Compound  Space group  System  Functional  Surface energy [J/m2]
tetragonal Fe5SiB2  I4/mcm  (213)-oriented surface  PBEsol  2.73